Computed values

amorphous SiO2 carrying 2.1 O-bound trimethylsilyl groups and 2.1 OH on each square nanometer, etch step (*O)3Si(OSi(CH3)3) + HF(g) → (*O)3SiF + Si(CH3)3(OH)(g) (HF replacing OSi(CH3)3), Si center with Si-O distances of 1.59, 1.61, 1.65 and 1.65 Å before reaction, 1.59 Å bond cleaved, 1.45 nm² simulation cell | r2SCAN+rVV10 (remark: one patch of a glass that a learned potential made; one site of one small amorphous model; the product has a lower form) | vibrational zero-point energy of the separated products relative to that of the separated reactants 0.02 eV
unpassivated AlN(10-10) surface, reaction TiCl4 → TiCl3* + Cl* (dissociative adsorption), 0.93 nm² surface cell | r2SCAN+rVV10 (remark: other bonds change too) | zero-point vibrational energy (ZPVE) correction to the reaction energy of the product relative to the separated reactants 0.00 eV
fluorinated (-111) surface of monoclinic HfO2 with 18.3 F atoms per nm², ligand transfer F* + SiFCl3 → Cl* + SiF2Cl2, which hands Cl to a top Hf atom (originally bonded to 5 F and 3 O), 1.31 nm² surface cell | r2SCAN+rVV10 (remark: other bonds change too; the product has a lower form; the starting site has a lower form; the surface is metastable, as it has a lower form) | difference in zero-point vibrational energy between the separated products and the separated reactants 0.01 eV
silicon-rich hydrogenated amorphous silicon nitride (SiN:H) with 13% H (modelled as Si52N56H16), reaction Si-H + H2 → Si-H + H2 of one molecule with one Si-H bond, at one 1.48 Å bond picked for a low product, with the attacked Si bonded to 2 H and 2 N, and the leaving H to 1 Si | r2SCAN+rVV10 (remark: the glass is a bond-switching model; an exchange, so it measures only a rearrangement of the glass) | vibrational zero-point term in the reaction energy (starting from the free molecule and the gas-free glass, ending with the by-product as free gas) 0.00 eV
TeO2 with an amorphous structure, reaction Te-O + NH3 → Te-NH2 + H-O of one molecule with one Te-O bond, one scissile bond of 1.95 Å selected for a low-lying transition state, with 4 O around the target Te and 2 Te around the leaving O, whose other bond is at 134° to it | r2SCAN+rVV10 (remark: a learned potential made the glass; other bonds change too) | ΔE_ZPE for the reaction (starting from the free gas and the empty glass) 0.09 eV
bare Ta(110), reaction F* + SiF3* → SiF4 (ligand's removal by a reducing agent's fragment; following SiF4 → SiF3* + F*; the grafted Si is bonded to three Ta of the surface), 1.23 nm² cell | r2SCAN+rVV10 (remark: other bonds change too) | difference in zero-point energy between the separated products and the reactant state (products minus reactant) 0.04 eV
Ge(111)-2×2 adatom surface, otherwise clean, reaction I* + H* → HI(g) (recombinative desorption) at an adatom and the nearest rest atom (Ge-I and Sn-H), 1.66 nm² surface cell | r2SCAN+rVV10 | difference in zero-point energy between the separated products and the reactant state (products minus reactant) -0.06 eV
Si(111) with one H on each top Si atom, etch step (*Si)SiI3 + I(g) → *Si• + SiI4(g) (I• breaking the last Si-Si back bond; once the site has reacted with 2 HI), 1.15 nm² surface cell | r2SCAN+rVV10 (remark: other bonds change too; without the halogen atom's spin-orbit coupling) | difference in zero-point vibrational energy between the separated products and the separated reactants 0.00 eV
amorphous ZrO2, reaction Zr-O + H2S → Zr-SH + H-O of one molecule with one Zr-O bond, at one 2.01 Å bond picked for a low transition state, with the attacked Zr bonded to 6 O, and the leaving O to 3 Zr at angles of 99° and 151° to the bond | r2SCAN+rVV10 (remark: a learned potential made the glass; other bonds change too; the attacked bond doesn't fully break) | ΔE_ZPE for the reaction (starting from the free gas and the empty glass) 0.17 eV
bare α-Al2O3(1-102), etch step *AlCl2 + HCl(g) → *AlCl2-Cl + H (on 1 Cl) (HCl splitting its H-Cl bond; once the site has reacted with 2 HCl), 1.22 nm² cell | r2SCAN+rVV10 (remark: other bonds change too; the product isn't quite the equation's) | change in zero-point energy from the separated reactants to the product 0.04 eV
otherwise clean germanium (001)-(2×1) surface, reaction SiHCl2* → SiHCl* + Cl* (decomposition of an adsorbed fragment; the group's Cl moves to a surface Ge atom that is three or more bonds from its site, and its Si atom bonds to a surface Ge atom that is two bonds from its site) at the two atoms of one dimer (Ge-SiHCl2 and Ge-H), 2.56 nm² surface cell | r2SCAN+rVV10 (remark: a state with two lone dangling bonds may have a lower, spin-polarized form; the reference surface relaxed to a lower form) | zero-point vibrational energy (ZPVE) correction to the reaction energy -0.01 eV
clean InN(11-20), reaction In(CH3)3(g) → In(CH3)2* + CH3* (dissociative adsorption; In(CH3)2 goes to the N atom and CH3 to the In atom) at two bonded surface atoms (bare In and bare N), 1.40 nm² cell | r2SCAN+rVV10 | zero-point vibrational energy (ZPVE) correction to the reaction energy of the product relative to the separated reactants 0.05 eV